{"compound": "CsLaSTe", "space_group": "R3m", "system": "neutral point defect Vac(Te), periodic cell with 28 atoms", "method": "vdW-DF-C09", "remark": "doubtful: the moment doesn't fit the electron count, so bands are partly filled on this k-mesh", "theoretical maximum gap around the Fermi energy [eV]": 1.456, "theoretical energy separation between the highest filled and lowest empty states [eV]": 0.000}
{"compound": "mercury zinc telluride Hg₂Zn₅Te₇", "space_group": "I4̄m2", "system": "neutral point defect Te(Zn) (site 2 of 3), periodic cell with 28 atoms", "method": "HSE06 hybrid DFT", "theoretical maximum gap around the Fermi energy [eV]": 0.891, "theoretical energy separation between the highest filled and lowest empty states [eV]": 0.891}
{"compound": "Cs3MnH5", "space_group": "I4/mcm", "system": "Ba substituting for Cs (8-fold site), 1 in 12", "method": "r²SCAN+rVV10", "theoretical maximum gap around the Fermi energy [eV]": 1.969, "theoretical energy separation between the highest filled and lowest empty states [eV]": 0.097}
{"compound": "alpha-As₂Se₃", "system": "point defect Co(As) (site 1 of 2), 1 out of 16", "method": "HSE06+D3(BJ)", "theoretical maximum gap around the Fermi energy [eV]": 1.574, "theoretical energy separation between the highest filled and lowest empty states [eV]": 1.574, "experiment": "undoped As2Se3 (P21/c): band gap = 1.85 eV"}